DFT results

According to rMGGAC, trigonal CrF6MgRb (P312, no. 149) has a magnetic moment per atom of 0.33 μ_B/atom.
According to HSE06, Na2LiFeH6 (P-3m1) (spins parallel) has a magnetic moment per atom of 0.10 μ_B/atom.